First-principles data

1. FeMnLiF₆ in P321: HSE06 hybrid DFT calculated band gap E_g 3.16 eV
2. ThAgCsSe₃ in Cmcm: HSE06 hybrid DFT calculated band gap E_g 2.78 eV
3. Ti₂MnTl₂Se₆ in C2/m: HSE06 hybrid DFT calculated band gap E_g 0.71 eV
4. Gd₂NBr₃ in P-1: HSE06 hybrid DFT calculated band gap E_g 4.26 eV
5. Eu₂H₅ in I4₁/amd: HSE06 hybrid DFT calculated band gap E_g 0.00 eV
6. Pd₁₄MnV in P4/mmm: r2SCAN meta-GGA calculated band gap E_g 0.00 eV
7. Co₈FeY₃ in R-3m: r2SCAN meta-GGA calculated band gap E_g 0.00 eV
8. WTa₂Se₂S₄ in P3m1: HSE06 hybrid DFT calculated band gap E_g 0.00 eV
9. RhPd14Cu in Amm2: HSE06 hybrid DFT calculated band gap E_g 0.00 eV
10. Sr2HfVO6 in C2/m: HSE06 hybrid DFT calculated band gap E_g 2.41 eV
11. TlHfPS5 in P-1: r2SCAN+rVV10 calculated band gap E_g 2.14 eV
12. Sr3CuIrO6 in C2/c: HSE06 hybrid DFT calculated band gap E_g 1.62 eV
13. TlPuS2 in P63/mmc: r2SCAN+rVV10 calculated band gap E_g 0.25 eV
14. Y₄GeSb₂Se in P2/m: HSE06 hybrid DFT calculated band gap E_g 0.00 eV
15. ordered Cs₀.₅Rb₀.₅VBr₄ in R-3: HSE06 hybrid DFT calculated band gap E_g 3.22 eV
16. MnSbS₂ in R-3m: HSE06 hybrid DFT calculated band gap E_g 0.00 eV
17. Ba2MgFe2B2P4O18 in P1: HSE06 hybrid DFT calculated band gap E_g 3.64 eV
18. SrLiK₂Br₅ in Cmc2₁: r2SCAN+rVV10 calculated band gap E_g 4.96 eV
19. Pd₃SrGe₂ in Imma: r2SCAN meta-GGA calculated band gap E_g 0.00 eV
20. ZnCu₂CaBa₂O₆ in P4/mmm: HSE06 hybrid DFT calculated band gap E_g 2.22 eV
21. Nb₄FeMnO₁₂ in P2₁: HSE06 hybrid DFT calculated band gap E_g 2.62 eV
22. CaBiGa2O6 in R3: HSE06 hybrid DFT calculated band gap E_g 1.04 eV
23. CoSbSe in P2/m: HSE06 hybrid DFT calculated band gap E_g 0.00 eV
24. PuPa₂Rb₂Se₆ in C2/m: HSE06 hybrid DFT calculated band gap E_g 0.51 eV
25. Rh₁₂Ni₃Cr in P4/mmm: HSE06 hybrid DFT calculated band gap E_g 0.00 eV
26. SnPuOSe₂ in P4/nmm: HSE06 hybrid DFT calculated band gap E_g 0.00 eV
27. LiAc2HS3 in Immm: HSE06 hybrid DFT calculated band gap E_g 1.98 eV
28. AuCo₂Ti₂ in P4/mbm: r2SCAN meta-GGA calculated band gap E_g 0.00 eV
29. Er3Co2Ge4 in C2/m: r2SCAN meta-GGA (remark: 4f levels left out) calculated band gap E_g 0.00 eV
30. Ca3Er2UN6 in C2/m: HSE06 hybrid DFT (remark: 4f levels left out) calculated band gap E_g 2.76 eV
31. ScSr₂SbO₆ in C2/m: HSE06 hybrid DFT calculated band gap E_g 5.61 eV
32. PtNiFe in C2: r2SCAN meta-GGA calculated band gap E_g 0.00 eV